Computed values

Calculations on monoclinic (P21/c) Hf0.5Zr0.5O2 with Ti on 6.25% of the cation sites (clamped to the polar phase's (001) plane at -2% biaxial strain, in its own lowest orientation, one quasi-random Hf15Zr15Ti2O64 cell) with HSE06 on r2SCAN+rVV10 geometries (remark: not checked against measurements) yield a theoretical band gap (counting any defect levels) of 4.81 eV.
With r2SCAN + Boltzmann transport with a constant relaxation time, we obtain for LaOs2B2 (Fddd) (r2SCAN structure, axes a < b < c) (remark: this method missed its lab check on Hall coefficients for a constant mean free path; the mean Hall coefficient's sign depends on the scattering that is assumed; so anisotropic that a polycrystal's value can lie far from the mean) a weak-field ordinary Hall coefficient at 295 K with the magnetic field along the a axis of -4.60 ×10⁻¹⁰ m³/C, an ordinary low-field Hall coefficient RH for B ∥ b at 295 K (negative for electrons) of -2.88 ×10⁻¹⁰ m³/C, an initial slope dρ_H/dB of the ordinary Hall resistivity at 295 K for B ∥ c (negative if electron-like) of -0.094 ×10⁻¹⁰ m³/C and an ordinary RH at 295 K (low-field limit, directional average, negative if electron-like) of -2.52 ×10⁻¹⁰ m³/C.
Calculations on interstitial W in tetragonal BaTiO3 (P4mm) (in the growth that favours it most, with chemical potentials relative to the elements of 0 eV for W) with r2SCAN with HSE06 band edges (remark: the perfect host is probably unstable at 0 K; a lower state may be missing; the guest may have taken a host atom's site; not checked against measurements) yield an E_form at the VBM (q = +4) of -5.16 eV and an E_form at the VBM (q = +3) of -2.47 eV.
Calculations on perovskite CaTiO3 with 1 Y substituting for Ti and 1 H interstitial per 8 formula units (lowest arrangement found, stress-free, space group P1, pseudocubic axes a ≤ b ≤ c) with DFT-LDA (remark: the same calculation in PBEsol on the r2SCAN+rVV10 structure missed its lab check) yield an electronic dielectric constant along a of 5.62, an ion-clamped dielectric constant along b of 5.51 and an ε∞ along c of 5.51.
Calculations on cleavage of the SiFBr2–F bond in gas-phase SiF2Br2 with B2GP-PLYP-D3(BJ)//ωB97X-D3(BJ) (remark: not checked against measurements) yield a bond dissociation energy (BDE) at 0 K of 6.54 eV.
Calculations on the reaction Hf* + 4 F* + HCl(g) → Hf vacancy + HfF3Cl(g) + HF(g) at a top Hf atom (originally bonded to 6 F) on amorphous HfF4 model (1.39 nm² cell) with ωB97M-V//r2SCAN+rVV10 (remark: r2SCAN+rVV10 missed its lab check on which materials etch; one site of one small amorphous model) yield an overall reaction energy, normalized per atom removed of 3.23 eV.
With ωB97M-V/C-PCM//B3LYP-D4, we obtain for the aqueous cleavage of the Si-H bond of Si(SiH3)3-H (a cluster model of silicon) by HF with H3O⁺ (3 further explicit waters, etchant at 1 mol/L, its parts already together, direct path with no adduct) (remark: this method missed its lab check) a Gibbs free energy of activation ΔG‡ at 25 °C for the greatest climb from the reactants or any previously reached minimum of 129.3 kJ mol⁻¹ and a lg(k/s⁻¹) per bond from Eyring theory at 25 °C and c(preassociated etchant) = 1 mol/L of -9.9.
With r2SCAN+rVV10, we obtain for the reaction AsH3(g) + H* → AsH2* + H2(g) (exchange with a surface group; the two bonds swap partners) at a surface Si atom on H-covered Si(001)-2×1 (2.36 nm² cell) (remark: not checked against measurements) an E_ads before reaction (negative = bound) of -0.20 eV, a reaction energy from separated reactants to separated products of -0.41 eV, a ΔE_rxn from the separated reactants to the adsorbed products, prior to desorption of -0.42 eV and an energy cost of desorbing the gaseous product from the surface of 0.01 eV.
With ωB97M-V//ωB97X-D3(BJ), we obtain for the gas-phase reaction NH3 + SiCl(OSiH3)3 → HCl + Si(NH2)(OSiH3)3 (second reactant: a molecular model of a chloride; surface modeled: silica) (remark: not checked against measurements) an enthalpy barrier at 298 K with respect to the free reactants on the singlet potential energy surface of 30.4 kJ mol⁻¹.
Calculations on interstitial Ru in In4AsP3 (P-43m) (an ordered alloy) with r2SCAN+rVV10 with HSE06 band edges (remark: a lower state may be missing; a further charge may be stable) yield a highest thermodynamically stable charge state of 2 e and a minimum stable charge q_min of 0.00 e.
With B2GP-PLYP-D3(BJ)//ωB97X-D3(BJ), we obtain for dissociative attachment (e + CaBr → Ca + Br⁻, gas phase) (remark: not checked against measurements) a thermochemical reaction threshold ΔE(0 K) of 0.32 eV.
With scalar-relativistic r2SCAN, we obtain for the B + Ni system (two neutral atoms in free space) (lowest electronic state found) a gap from the lowest to the next electron configuration found with the atoms 0.8 Å apart of 0.82 eV and a gap from the lowest to the next electron configuration found with the atoms 0.9 Å apart of 0.99 eV.
Calculations on an O atom (bonded to 2 In and 2 Zn; 2.87 Å from the defect) at an O vacancy holding one H (charge -1; as H on metal; the missing O was bonded to 1 In and 3 Zn; nearest metals Zn at 1.8 Å, Zn at 2.1 Å, In at 2.2 Å, Zn at 2.4 Å and Zn at 3.3 Å) in amorphous In-Zn oxide (In:Zn = 1:1) with DFT (r2SCAN) (remark: not checked against measurements; a learned potential made the glass; it may ionize in a larger cell; metals trap two of the electrons, and in HSE06 such forms are almost never as stable as charge +1; without the cell's charged background, about 0.2 eV higher per unit of positive charge; with the core hole its sign may differ) yield an O 1s binding energy shift without final-state effects, relative to the O average in the defect-free film of 0.38 eV and an initial-state oxygen 1s core-electron binding energy minus that of the same atom without the defect of 0.15 eV.
Calculations on the gas-phase dissociation Ge(CF3)⁺ (rearranged) → Ge⁺ + CF3 with ωB97M-V//ωB97X-D3(BJ) (remark: not checked against measurements) yield a dissociation energy at 0 K of 3.11 eV.
Calculations on O_i in a-Ga-Zn-O (Ga:Zn = 1:2) (at a site where it rests at charge 0 as a peroxide ion, with O bonded to Ga at 1.95 Å, Zn at 2.07 Å, Zn at 2.25 Å, and O bonded to Zn at 2.07 Å, Zn at 2.09 Å) with HISS (remark: a learned potential made the glass; not checked against measurements, and a related check on crystals missed; a single hole may be bound too weakly; one site in one model) yield an effective correlation energy U of -0.29 eV.
With r2SCAN-D4//ωB97X-D3(BJ), we obtain for the gas-phase dissociation IrCp(cod) → Ir(cod) + Cp (cod: 1,5-cyclooctadiene) (remark: not checked against measurements) a bond dissociation energy (BDE) at 0 K of 4.77 eV.